Computed values

oxygen-vacancy–hydrogen complex near the interface of an amorphous Al2O3 film on amorphous InGaZnO4, a-Al2O3 side of interface 2, d = 1.4 Å by HISS (remark: one site in one model; the passivant doesn't stay bonded at the defect; includes a wider rearrangement of the stack; its depth differs with its charge; the same calculation in HSE06 missed its lab check) -> transition level above valence band of amorphous InGaZnO4 (+3/+1) 3.28 eV
interstitial O near the interface of amorphous SiO2 on amorphous InGaZnO4, 1.6 Å into the amorphous SiO2 from interface 2, bonded to 2 O at charge +2, bonded to 2 Si at charge -2 by r2SCAN (remark: one site in one model; the defect moves or rebonds away from this site; not converged with the cell's size; the same calculation in HSE06 missed its lab check) -> transition level above valence band of amorphous InGaZnO4 (0/-2) 1.20 eV